Zr₂FeCu (space group P4/mmm) by r2SCAN meta-GGA (remark: With all its spins parallel, the crystal lies 6.4 meV per spin above this order in r2SCAN, which is far more than in the model. So its spins don't follow the model, and none of these values can be relied on) → mean spins by Hirshfeld partitioning (Fe) 1.72 μB
CsRbPo4 (space group P4/mmm) by r2SCAN+rVV10 → T_vis of a 10 nm film 67 %